With r2SCAN+rVV10, we obtain for the etch step (*O)3SiH + H2O(g) → (*O)2SiH(OH) + *OH (H2O breaking the Si-O back bond) on (101) face of α-cristobalite SiO2 carrying 4.9 Si–H per nm² (A_cell = 1.63 nm²) (remark: charges from the smooth valence density) a combined Bader charge at the saddle point of the atoms originally in the gas phase of -0.07 e and a total QTAIM charge of the gas-derived atoms with the reaction products adsorbed of -0.10 e.
With r2SCAN+rVV10, we obtain for the reaction InCl3(g) → InCl2* + Cl* (dissociative adsorption; the two halves go to neighbouring atoms of two dimers in one row) at whichever two nearby dimer atoms give the lowest path (bare Si and bare Si) on 2×1 reconstruction of the clean Si(001) surface (in-plane supercell area 2.36 nm²) (remark: this method missed its lab check on barriers; a barrierless path may exist; a higher saddle may lie on the way; a lower path may exist; a state with two lone dangling bonds may have a lower, spin-polarized form; other bonds change too; the saddle covers only a later part of the step; the saddle may be that of another motion) an E_TS − E(separated reactants) of -3.37 eV and an overall activation energy, largest rise from any state to a later one of 0.04 eV.
Calculations on GaMe3 adsorbed on hydroxylated monoclinic ZrO2(001), with 7.5 bridging OH per nm² (coverage 0.93 per nm², intact) with r2SCAN+rVV10 (remark: not checked against measurements) yield an adsorption energy E_ads (negative = exothermic) of -1.14 eV.
With r2SCAN ΔSCF on r2SCAN+rVV10 geometries, we obtain for a surface Ru atom (bonded to 9 Ru, and to N of the adsorbate; 0.1 Å above the adsorbate-free surface's top heavy atom) beside intact adsorbed (3-aminopropyl)triethoxysilane on clean Ru(0001) (θ = 0.63 nm⁻²) (remark: its lab check passed, but had no case like this) an E_B(Ru 3d5/2) (E_F = 0, calibrated to one experimental line) of 279.80 eV, a Ru 3d5/2 core-level shift with respect to the substrate line of -0.19 eV, an initial-state term of ΔE_B(Ru 3d5/2) relative to the substrate line of -0.15 eV and a core-hole screening contribution to the Ru 3d5/2 BE shift relative to the substrate signal of -0.04 eV.